Crystal & Space group & Case & Functional & Refractive-index anisotropy at 1064 nm \\
\hline
hexagonal Zn$_3$BeAl$_8$O$_{16}$ & #186 & wavelength: 1064 & crystal optics for second-harmonic generation (r2SCAN's bands, shifted to HSE06's gap) & 0.006 \\